Calculated properties

a-InGaZnO (In:Ga:Zn = 1:1:4), Zn atom (bonded to 4 O at 1.91 to 2.03 Å), defect-free quenched configuration #3 by r2SCAN with semicore states (remark: such values missed their lab check; a learned potential made the glass) → ⁶⁷Zn C_Q -21.6 MHz
the gas-phase reaction SiI(CH3)3 → SiI(CH3)2 + CH3 by PBE0-D3(BJ) (remark: not checked against measurements) → reaction enthalpy at 298 K 366.6 kJ/mol, reaction entropy change, ΔSr, at 298 K and 1 bar 174 J/(mol K)
an adatom of Au on free-standing monolayer arsenene (buckled honeycomb) by rev-vdW-DF2 (remark: such values missed their lab check) → (+/0) donor level above the valence band 0.21 eV, (+/0) donor level below the conduction band 1.35 eV, ε(+1/0) − E_vac -5.28 eV, (0/-) acceptor level above the valence band 1.20 eV, (0/-) acceptor level below the conduction band 0.36 eV, ε(0/-1) − E_vac -4.29 eV
beta-gallium oxide, Cu interstitial, +1 charge state, 1 × 10²⁰ defects per cm³, at 300 K within the relaxation time approximation, excluding scattering by free carriers by r2SCAN + T-matrix and Boltzmann transport (remark: this method missed its lab check on dopants that give free carriers; the defect's scattering is probably a little low) → phonon frequency at 50% thermal conductivity accumulation 2.1 THz, phonon MFP at 50% thermal conductivity accumulation 77 nm
amorphous SiO2 with 1.4 free OH per nm², etch step (*O)3SiF + HF(g) → (*O)2SiF2 + *OH (HF breaking the Si-O back bond), at the Si that starts bonded to F at 1.58, O at 1.63, O at 1.63 and O at 1.65 Å, whose 1.65 Å bond breaks, 1.45 nm² cell by HSE06-D3(BJ)//r2SCAN+rVV10 with a ωB97M-V cluster correction (remark: not checked against measurements; one patch of a glass that a learned potential made; one site of one small amorphous model; other bonds change too; the surface is metastable, as it has a lower form) → E(product) − E(separated reactants) -2.07 eV
MoO₂Cl₂ adsorbed on Mo(110) with an Si precoverage of 16.9 nm⁻², surface cell area 1.12 nm² by rev-vdW-DF2 (remark: this method missed its lab check on clean surfaces; the surface itself rearranges; the layer rearranges into a higher form than its reference, and a lower one may exist; a ligand has nearly left the adsorbed molecule; it may split as it lands) → ΔE_ads relative to the clean surface (positive = weaker adsorption) 3.27 eV
amorphous WO3 with 4.1 OH per nm² (a model of tungsten's native oxide), reaction O-H* + HfCl4 → O-HfCl3* + HCl, 1.46 nm² cell by ωB97M-V//r2SCAN+rVV10 (remark: r2SCAN+rVV10 missed its lab check on barriers; one patch of a glass that a learned potential made) → activation barrier relative to the adsorbed state 0.53 eV, transition-state energy relative to the separated reactants -0.71 eV
S in place of one Nb atom 3.3 Å below the Si-terminated NbSi2(10-12) surface, S relaxes off the site by r2SCAN+rVV10 on rescaled rev-vdW-DF2 geometries (remark: the same calculation in rev-vdW-DF2 missed its lab check on pure metals; metastable, as a structure with a displaced host atom lies lower) → substitution energy ΔE_sub (S reservoir: H₂S gas minus H₂, Nb reservoir: solid Nb) 3.99 eV, segregation energy E_seg with respect to the same type of site at a depth of 4.1 Å (negative if this site is favoured) -0.38 eV